DFT results

Compound  Case  Method  Remark  Result
pristine Ru(0001)  reaction [C2H5O]* + RuCp2 → C5H5* + [C2H5O]Ru(C5H5) (RuCp2 = bis(cyclopentadienyl)ruthenium) at a full inhibitor layer of ethanol (bound by EtOH → C2H5O* + ½ H2; 5.7 per nm²), less one molecule per cell,, 1.57 nm² cell, gas at 10 Pa  transition-state theory on optB88-vdW//r2SCAN+rVV10  not checked against measurements; a lower path may exist; an inhibitor lifts off the surface, over an unknown barrier; from a constrained structure, not a true saddle; with estimated vibrations  log10 of the rate constant of the reaction from the adsorbed state in s⁻¹ (250 °C) -6.1
amorphous HfO₂ with 6.7 OH/nm²  reaction [C4H9S]* + ZnEt2 → Et* + [C4H9S]ZnEt (ZnEt2 = diethylzinc) at a full inhibitor layer of butanethiol (bound by BuSH + OH* → C4H9S* + H2O; 3.3 per nm²), 1.19 nm² cell, gas at 10 Pa  transition-state theory on HSE06-D3(BJ)//r2SCAN+rVV10  not checked against measurements; from a constrained structure, not a true saddle; one patch of a glass that a learned potential made; the constraint may raise the top; with estimated vibrations  log10 of the rate constant of the reaction from the adsorbed state in s⁻¹ (250 °C) 6.6
pristine W(110)  reaction Hf(MeCp)2Me2 → C14H19Hf* + H* (by C-H scission; Hf(MeCp)2Me2 = dimethylbis(methylcyclopentadienyl)hafnium) at a full inhibitor layer of butanethiol (bound by BuSH → C4H9S* + ½ H2; 6.1 per nm²), 1.48 nm² cell, gas at 10 Pa  transition-state theory on optB88-vdW//r2SCAN+rVV10  not checked against measurements; from a constrained structure, not a true saddle; the inhibitors move aside, over an unknown barrier; with estimated vibrations  log10 of the rate constant of the reaction from the adsorbed state in s⁻¹ (250 °C) -55.3
pristine Mo(110)  reaction [C5H4N]* + MoF6 → F* + [C5H4N]MoF5* at a full inhibitor layer of pyridine (bound by pyridine → C5H4N* + ½ H2; 4.6 per nm²), 1.54 nm² cell, gas at 10 Pa  transition-state theory on rev-vdW-DF2//r2SCAN+rVV10  not checked against measurements; each molecule is taken to wait as the bound ion; from a constrained structure, not a true saddle; the adsorbed precursor is ionized, so this holds only at about one per cell; with estimated vibrations  log10 of the rate constant of the reaction from the adsorbed state in s⁻¹ (400 °C) -1.2